At the DFT-HSE06 level, ordered Cd0.4Zn0.6S0.4Se0.6 (space group Imm2, #44) (-2.25% uniaxial strain along [010]) shows a calculated E_g^dir of 2.051 eV.

At the DFT-r2SCAN level, CaAu2In (space group Fm-3m, #225) shows a formation energy from the elements of -0.6 eV atom⁻¹.

At the DFT-r2SCAN level, Sc3ZnN (space group P6_3/m, #176) shows an atomic volume of 17 Å³/atom.

According to DFT (LDA), SnMoTe4 (space group P-6m2, #187) has a formation energy from the elements of -0.1 eV atom⁻¹.